Formula; Symmetry; Case; Theory; Result
GeSi7; P-43m; (310) surface; r2SCAN; surface energy σ 1.51 J/m2
Co5Al6; Immm; (100) surface; r2SCAN; work function Φ 4.70 eV
intermetallic ZrBi2; Pnnm; -; r2SCAN; "G 42 GPa; Young's modulus 106 GPa"
intermetallic UPt2Zn4; P42/mnm; -; r2SCAN; heat of formation -0.58 eV/atom